Task: estimate the r²SCAN result for Al at the Σ11 (332)[1-10] symmetric tilt grain boundary in fcc Cu (substituting on the most compressed Cu site, one solute atom per 1.20 nm²) (remark: this method missed its lab check).
Answer: segregation energy relative to a substitutional site in bulk Cu (negative = favorable segregation) 0.04 eV